Simulation summary

rev-vdW-DF2 predicts that a substitutional Bi impurity at the Ta site (BiTa) (site 3 of 4) in MoTa4Se10 (No. 8) (1 in 12) has a density of states N(E) averaged over approximately E_F ± 0.4 eV of 0.509 states/eV per atom.